r²SCAN on HSE06 geometries gives a defect pair of substitutional nitrogen on the oxygen site and a lanthanum vacancy defect (N_O–Vac_La) in hexagonal La2O3 (charge +1, spin 1/2, on the O site with 4 La at a mean 2.39 Å, about C1 symmetry, nucleus: La with 7 O at 2.35 to 2.61 Å and 1 N at 2.96 Å, 2.96 Å from the atom with the most spin) (remark: the isotropic part lacks core polarization) an isotropic hyperfine constant a_iso of ¹³⁹La of 24.9 MHz and an anisotropic HF constant b of ¹³⁹La (defined by A∥ = a + 2b) of 1.53 MHz.